First-principles data

HSE gives triclinic NiSb₇Te₆ [P1, No. 1] (middle dopant–dopant configuration) a computed E_gap (HOMO-LUMO) of 0.000 eV. SOGGA predicts that the (100) surface of TlSbO4 [Cmmm] (10.3 Å film) has an E_vac − E_F of 6.87 eV. rMS-RPBEl gives a La-on-Y substitution (La_Y) in rhombohedral Y₂Rh₃Ge [R3̄m, No. 166] (substitution level 1/8) (remark: doubtful: it includes the strain energy of another functional's geometry) a ΔE_sub of 0.27 eV. HSEsol gives monoclinic HfTe₃ [P2₁/m, No. 11] a computed band gap E_g of 0.00 eV. vdW-DF-cx predicts that triclinic Ti₃Au₃Zn₃AlGa₂ [P1̄, No. 2] (remark: doubtful: it includes the strain energy of another functional's geometry) has a heat of formation of -0.39 eV per atom. HSE gives the (100) tetragonal Rh₄Ni surface [I4/m, No. 87] (thickness t = 8.8 Å) a computed band gap E_g of 0.00 eV. HSE gives a neutral In vacancy defect (Vac_In) (site 1 of 4) in monoclinic ordered In₀.₆₂₅Al₀.₃₇₅N [Pm, No. 6] (32-atom host supercell) a computed largest gap near E_F of 1.063 eV, a computed E_gap (HOMO-LUMO) of 1.063 eV, a total magnetic moment per cell of 3 μB and a max. atomic spin moment m_s of 0.691 μB. PBEsol+DMFT gives neutral Gd on the Mn site (Gd_Mn) in orthorhombic GdMnGe₂O₇ [Cmme, No. 67] (44-atom host supercell) a maximum long-time d-shell magnetic moment in the paramagnetic phase of 3.917 μB and a largest instantaneous d-shell moment m_inst of 3.993 μB. HSE gives Y3ScAl4 [P4/mmm] a computed band gap E_g of 0.00 eV. r²SCAN predicts that orthorhombic Au₃SnSb₂ [Fmmm, No. 69] has a Debye temperature Θ_D from the average sound velocity of 164.7 K. r2SCAN+D3(BJ)-ATM gives ZrTiPd [P4/mmm] a V/N of 17.8 Å^3/atom. B3PW91 gives a neutral N vacancy (next to 2 Al and 2 Sc) in Sc5Al3N8 [P-4] (32-atom cell) a computed largest gap near E_F of 1.156 eV, a computed E_gap (HOMO-LUMO) of 1.014 eV, a total magnetic moment per cell of 1 μB and a max. atomic spin moment m_s of 0.131 μB. GGA-PBEsol predicts that Fe5CoRh2 [I4/mmm] has a V/N of 12.1 Å^3/atom. HSE gives the (11-20) surface of Ba2Ga3Si [P-6m2] (4.3 Å film) an E_vac − E_F of 2.91 eV. GW (G0W0 from r2SCAN) gives a neutral S vacancy defect (Vac_S) in monoclinic Ga₂SSe₂ [Cm, No. 8] (30-atom host supercell) a computed E_gap (HOMO-LUMO) of 0.837 eV. HSE predicts that the (112̄0) trigonal ordered In₀.₅Ga₁.₅NAs surface [P3m1, No. 156] (thickness t = 7.2 Å) has an ionization potential (IP) of 5.25 eV. GGA-PBEsol gives the (100) surface of MgScHf [P4/nmm] (9.5 Å film) an E_vac − E_F of 3.36 eV. GGA-PBEsol gives Ag8As [I4/mmm] a heat of formation of 0.04 eV per atom. GGA-PBEsol gives Ni substituting for Pd in BaCa3Pd [Pm-3m] (1 in 8) a ΔE_sub of 1.36 eV. HSE gives the (110) tetragonal Sc₅IrNi₄ surface [P4/mmm, No. 123] (thickness t = 8.8 Å) (remark: doubtful: it includes the strain energy of another functional's geometry) a surface energy σ of 1.43 J/m2. r2SCAN+rVV10 predicts that brucite-type H₂CoO₂ has a V/N of 7.6 Å^3/atom. GGA-PBEsol predicts that the (110) orthorhombic RbUAuTe₃ surface [Cmcm, No. 63] (thickness t = 12.5 Å) has a max. atomic spin moment m_s of 2.076 μB. GGA-PBEsol predicts that In4BNP4 [Cm] has a heat of formation of -0.05 eV per atom. r²SCAN predicts that tetragonal ordered ZrPdCuGa₀.₅Al₀.₅ [P4̄m2, No. 115] has a D(E) averaged from about 0.4 eV below to about 0.4 eV above E_F of 0.388 states/eV per atom. GGA-PBEsol gives the (101̄1) rhombohedral Rh₂AgSn₄ surface [R3̄m, No. 166] (thickness t = 3.6 Å) a surface energy σ of 0.92 J/m2. PBEsol+DMFT gives the (001) surface of VP4 [C2/m] (19.5 Å film) a maximum long-time d-shell magnetic moment in the paramagnetic phase of 0.492 μB, a largest instantaneous d-shell moment m_inst of 1.903 μB and a mass enhancement m*/m of 1.359. N12 gives a Sb-on-Te substitution (Sb_Te) (site 2 of 7) in monoclinic MgCd₃Hg₃Te₇ [Cm, No. 8] (substitution level 1/21) a computed E_gap (HOMO-LUMO) of 0.000 eV. r2SCAN-L predicts that monoclinic W₂SiN [P2, No. 3] has a D(E) averaged from about 0.4 eV below to about 0.4 eV above E_F of 0.405 states/eV per atom. r²SCAN predicts that Mn substituting for Cr in RbMgCrF6 [P312] (1 in 6) has a unit-cell edge length a of 5.224 Å, a c-axis length of 6.107 Å, a ⟨d⟩ from the doped site to its 6 NNs of 1.940 Å and a relative change in volume per atom of 0.204 %. r²SCAN predicts that the (110) monoclinic Sc₆Se₅ surface [C2/m, No. 12] (thickness t = 10.8 Å) has a surface energy σ of 0.99 J/m2. GGA-PBEsol gives a neutral Co vacancy defect (Vac_Co) (site 2 of 2) in hexagonal TaCo₆Al [P6̄m2, No. 187] (24-atom host supercell) a D(E) averaged from about 0.4 eV below to about 0.4 eV above E_F of 1.265 states/eV per atom, a spin polarisation near the Fermi level of -44.29 %, a total magnetic moment per cell of 14.67 μB and a max. atomic spin moment m_s of 1.226 μB. SOGGA11 predicts that a neutral Sc vacancy defect (Vac_Sc) (site 1 of 2) in hexagonal Sc₄SnC₂Sb [P6̄m2, No. 187] (32-atom host supercell) has a D(E) averaged from about 0.4 eV below to about 0.4 eV above E_F of 0.351 states/eV per atom.